According to r²SCAN, a neutral In-site vacancy (site 3 of 5) in In$_{5}$GaP$_{5}$As (space group P3m1, no. 156) (48-atom cell) has a mean outward shift of the defect site's first shell of neighbours of -0.228 Å and a largest shift of a host atom of 0.407 Å. At the WC level, the L10 VPt (110) surface (13.2 Å film) (remark: doubtful: it includes the strain energy of another functional's geometry) shows a surface energy of 2.98 J/m². According to LDA, the MgY$_{2}$Ga$_{2}$ (100) surface (space group P4/mbm, no. 127) (14.6 Å film) has a calculated band gap of 0.00 eV. According to HSE06, a film with its surfaces parallel to the (110) planes of MnCo$_{2}$Al (about 10 Å thick, with Zn for the outermost Al) has a density of states within about 0.2 eV of the Fermi level of 0.370 states/eV per atom, a spin polarisation near the Fermi level of -30.21 % and a largest spin moment on one atom of 3.838 μB. At the HSE06 level, Au2CuPbTe4 (space group Fmm2) shows a volume of 31.1 Å³ per atom. According to PET-MAD-S 1.6 (machine-learned potential), a neutral Sc-on-Lu antisite in YLuSc2O6 (space group R3) (40-atom cell, from the pure elements) has a defect formation energy of 0.19 eV. According to rMS-RPBEl, Sb substituting for S in chalcopyrite CuGaS2 (space group I-42d) (1 in 16) (remark: doubtful: it includes the strain energy of another functional's geometry) has a substitution energy of 1.93 eV. According to PBEsol, Si on the Se site in CdSe (space group Fm-3m, no. 225) (1 in 16) (remark: doubtful: the average over energy may be far from the value at the Fermi level itself, and can even change the other way) has a density of states within about 0.4 eV of the Fermi level of 0.284 states/eV per atom. According to optPBE-vdW, Y on the La site in LaCuO$_{3}$ (space group R-3c, no. 167) (1 in 8) (remark: doubtful: it includes the strain energy of another functional's geometry) has a substitution energy of 0.37 eV. According to AM05, Hg on the Cd site (site 4 of 7) in Cd$_{7}$Se$_{2}$Te$_{5}$ (space group R3m, no. 160) (1 in 21) (remark: doubtful: it includes the strain energy of another functional's geometry) has a substitution energy of 0.53 eV. According to r²SCAN, a neutral H interstitial in Ga6AlBAs8 (space group Pm) (32-atom cell) has a largest shift of a host atom of 0.559 Å. At the PBEsol level, a neutral V vacancy in Ba2SrV2O8 (space group R-3m) (26-atom cell) (remark: doubtful: the cell's symmetry or starting geometry may have kept it from a lower structure) shows a net spin moment of the cell of 1 μB and a largest spin moment on one atom of 0.245 μB. At the GAM level, Mo on the Ta site (site 3 of 4) in TaW (space group P-1, no. 2) (1 in 16) shows a substitution energy of -0.36 eV. According to r²SCAN, La$_{2}$AuAl$_{7}$ (space group P4mm, no. 99) has a lattice constant a of 4.367 Å and a lattice constant c of 11.02 Å. At the rVV10 level, a neutral Ge interstitial in SnGeS2Se2 (space group P3m1) (24-atom cell, from the pure elements) shows a defect formation energy of -0.74 eV. At the r²SCAN level, a neutral As-site vacancy (site 6 of 6) in Al$_{7}$PAs$_{6}$ (space group R3m, no. 160) (42-atom cell, from the pure elements) shows a defect formation energy of 4.55 eV.